PbGeO2 (No. 129) by rev-vdW-DF2 → minimum optical phonon frequency ω_min at the Γ point (imaginary modes negative) -93.47 cm⁻¹
SrPbTi2O6 (No. 123), (001)-plane biaxial strain: +1% by r²SCAN+rVV10 → calculated smallest direct gap 2.388 eV
zinc blende indium monoarsenide (No. 216), under uniaxial strain of +1.5% in the [111] direction by GGA-PBEsol → minimum optical phonon frequency ω_min at the Γ point (imaginary modes negative) 205.4 cm⁻¹
tantalum monoarsenide (No. 109) by rev-vdW-DF2 → stiffness matrix element C44 82.37 GPa
Cs4HfPbCl12 (R-3m) by GGA-PBEsol → ρ_calc 3.985 g/cm^3, nearest-neighbor distance averaged over all atoms 2.753 Å, a 7.343 Å, length of lattice vector c 35.95 Å, average distance from the Pb site to its 6 nearest neighbors 2.538 Å
KScZr2O6 (P4/mmm), on the lattice of KScTi2O6 by GGA-PBE → calculated smallest direct gap 1.852 eV
manganese monotelluride (No. 225), +1.5% biaxial strain parallel to (111), zero out-of-plane strain by GGA-PBEsol (remark: not the ground state) → DOS(E_F) 0.719 states/eV per atom, mean Fermi speed 5.218 10⁵ m/s, DOS spin polarization near E_F -32.07 %, max. atomic spin moment m_s 3.958 Bohr magnetons, strain energy 3.677 meV atom⁻¹, avg. in-plane stress (+ = tension) 1.672 GPa [experiment: unstrained MnTe (NiAs type, P63/mmc): ordered moment = 5 μB (for Mn)]
NbRu3O8 (No. 65) by GFN1-xTB (tight binding) → cell volume per atom 11 Å^3/atom